First-principles data

ZrUBaS₆ in P-31c, trigonal; r2SCAN+rVV10; nearest neighbours (U–S) 2.54 Å; nearest neighbours (Zr–S) 2.55 Å; nearest neighbours (Ba–S) 3.14 Å